Computed values

Zn₅OSe₄ (space group I-4m2) was studied in MACE-MPA-0+D3(BJ) (machine-learned potential), where its min. optical phonon freq. at Γ (imag. as negative) equals 44.27 cm⁻¹.
Within optB88-vdW, Ca₂SCl₂ (space group P-3m1) is found to have a c13 of 19.28 GPa, a c33 of 34.05 GPa, a c44 of 14.80 GPa and a Poisson's ratio (Hill) of 0.260.
Within HSE06, Cs₂KMoBr₃F₃ (space group Fmm2) is found to have a mean nearest-neighbor distance d_NN(F) of 2.035 Å.
Within HSE06, KInSe (space group Cmcm) (remark: without LO-TO splitting) is found to have a highest optical phonon frequency at Γ of 189 cm⁻¹.
Within HSE06, Cs₃AgTe (space group P6₃/m) (uniaxially strained by -1.5% along [0001]) is found to have a computed bandgap of 0.0 eV.
Within EAM (force field), AuBe5-type ZrNi₅ is found to have a volume of 12 Å³/atom.
SrMgPdZn (space group R3m) was studied in HSE06, where its computed bandgap equals 0.0 eV.
Within HSE06, MgYZnGa (space group F-43m) is found to have a volume of 20 Å³/atom.
Within HISS, Nb₅VIn₂ (space group I4/mmm) is found to have an electronic density of states near the Fermi level (within about 0.4 eV) of 0.411 states/eV per atom, a highest Gamma-point phonon wavenumber of the calculated cell of 264.1 cm⁻¹ and an E_mix (ref. Nb₃In and V₃In, both P4/mmm) of 10.84 meV/atom.
Within r2SCAN, Ba4Pt2ZnCuSb4 (space group Imm2) (-2% uniaxial strain along [001]) is found to have an a-axis lattice constant of 4.660 Å, a lattice parameter b of 19.66 Å, a cell length c of 7.819 Å, a volumetric mass density of 7.212 g/cc, a mean nearest-neighbor separation of 2.897 Å and a shortest center-to-vertex distance in the Sb coordination polyhedron of 2.604 Å.
Within PBEsol, EuAgSeF (space group P4/nmm) (remark: without LO-TO splitting) is found to have a highest optical phonon frequency at Γ of 274 cm⁻¹.
Within r2SCAN, Be₂Cd₃S₃Se₂ (space group R3m) is found to have a volume of 22 Å³/atom.
LuMoO4Br (space group P-1) was studied in PET-OMAD-S (machine-learned potential) (remark: without LO-TO splitting), where its highest optical phonon frequency at Γ equals 913 cm⁻¹.
TiMoSSe₃ (space group P3m1) ((0001) in-plane biaxial strain of +1.6%, no out-of-plane cell relaxation) was studied in PBEsol+DMFT, where its computed bandgap equals 0.0 eV.
CoAu₂AgIn (space group P3m1) was studied in PBEsol+SOC, where its electronic density of states near the Fermi level (within about 0.2 eV) equals 0.930 states/eV per atom, its largest local magnetic moment (spin contribution) equals 1.451 Bohr magnetons and its maximum absolute local orbital moment equals 0.137 Bohr magnetons.
Within HSE06, CdZn₃Te₄ (space group P-4m2) is found to have a computed bandgap of 2.0 eV.
Within PBEsol, TiRu₅Si₄ (space group P4/mmm) is found to have a computed bandgap of 0.0 eV.
InGaB₂Sb₄ (space group Amm2) was studied in PBEsol (remark: without LO-TO splitting), where its highest optical phonon frequency at Γ equals 502 cm⁻¹.
Ga₅N₂As₃ (space group R3m) was studied in PBEsol (remark: without LO-TO splitting), where its highest optical phonon frequency at Γ equals 581 cm⁻¹.
ZnAl₂B₆ (space group P6/mmm) was studied in PBEsol (remark: without LO-TO splitting), where its highest optical phonon frequency at Γ equals 950 cm⁻¹.
Within r2SCAN, CsRb₂At₃ (space group P-3m1) is found to have an a-axis lattice constant of 5.441 Å, a cell length c of 13.37 Å, a volumetric mass density of 4.522 g/cc, a mean nearest-neighbor separation of 3.828 Å, a shortest center-to-vertex distance in the Cs coordination polyhedron of 3.951 Å and a largest Cs–ligand distance in the first coordination shell of 3.951 Å.
CoPtW₂P₄ (space group P-3m1) (constrained to the CoNiW₂P₄ lattice) was studied in r2SCAN, where its electronic density of states near the Fermi level (within about 0.2 eV) equals 0.271 states/eV per atom.
Within PET-OMAD-S+D3(BJ) (machine-learned potential), MgHgS2 (space group R3m) (remark: without LO-TO splitting) is found to have a highest optical phonon frequency at Γ of 347 cm⁻¹.
scheelite-type BaWO4 (space group I41/a) (-3% biaxial strain in the (001) plane, other dimensions held) was studied in optB88-vdW, where its total energy per atom referenced to zero strain equals 18.25 meV/atom and its mean biaxial stress (tension positive) equals -6.275 GPa.
Zr3NiO (space group Cmcm) (+1.5% biaxial strain in the (010) plane) was studied in PBEsol+DMFT, where its largest screened d-shell local moment in the paramagnetic phase equals 0.033 Bohr magnetons, its maximum short-time (τ = 0) d-shell moment equals 1.058 Bohr magnetons and its quasiparticle mass enhancement factor m*/m_b equals 1.057.
Within MACE-MPA-0 (machine-learned potential), NaGaH (space group R-3m) is found to have a Hill shear modulus of 17.38 GPa, a Hill Young's modulus E_H of 43.76 GPa, a c11 of 55.23 GPa, a c12 of 22.46 GPa, a c13 of 19.07 GPa and a c33 of 43.32 GPa.
Ga₂GeS (space group I-42d) was studied in PBEsol, where its min. optical phonon freq. at Γ (imag. as negative) equals 70.93 cm⁻¹.
Within PBEsol, Sr₄CdPbP₂As₂ (space group Pm) is found to have a volume of 29 Å³/atom.
Within PBEsol+D3(BJ), HgZn3S2Se2 (space group Cmm2) is found to have a computed bandgap of 0.7 eV.
Within PET-MAD-S 1.6 (machine-learned potential), Cd₄SSe₃ (space group Pm) is found to have a volume of 28 Å³/atom.
ZrTi2VGe2 (space group P4mm) was studied in PBEsol, where its volume equals 16 Å³/atom.
AgHg₂ScSe₄ (space group I-42m) (constrained to the AgHg₂AlSe₄ lattice) was studied in r2SCAN, where its mean nearest-neighbor separation equals 2.571 Å and its mean bond length between the Sc site and its 4 nearest neighbours equals 2.542 Å.